| Compound | Symmetry | Functional | Atomic volume [Å^3/atom] |
|---|---|---|---|
| HfTi2N3 | P-3m1 | PBE | 10.3 |